Computed values

With LDA, we obtain for the Ga₂Al₂As₃Sb(112̄0) surface (R3m) (10.4 Å thick) (remark: doubtful: it includes the strain energy of another functional's geometry) a surface energy of 0.74 J m⁻².
With rev-vdW-DF2, we obtain for a sheet of WMoO6 (Pmn21) (1 layer) (remark: doubtful) a VBM depth below vacuum of 8.40 eV.
With optB88-vdW, we obtain for the Ti₃CrN₄(010) surface (C2/m) (4.4 Å thick) a magnetization M of 0.17 Bohr magnetons per atom.
Calculations on Sn2SiGeO8 (Immm) with PBEsol yield a static dielectric constant of 13.4.
Calculations on IrCo₂NiSi₄ (Pm) with PBEsol yield a cell length a of 5.289 Å, a length of lattice vector b of 3.106 Å and a c-axis length of 5.924 Å.
With PBE+D4, we obtain for InAl₂PAs₂ (Cm) (remark: doubtful: it includes the strain energy of another functional's geometry) a heat of formation of -0.38 eV atom⁻¹.
Calculations on Srᵢ⁰ in BaSr₄ (R3̄m) (Sr-rich case, periodic cell with 35 atoms) with optB88-vdW (remark: doubtful: it includes the strain energy of another functional's geometry) yield a formation energy E_f of 1.67 eV.
With HSE06, we obtain for Ga₆P₃As₂Sb (P3m1) a calculated largest eigenvalue gap in the neighborhood of the Fermi level of 0.328 eV and a calculated energy gap between occupied and unoccupied states of 0.328 eV.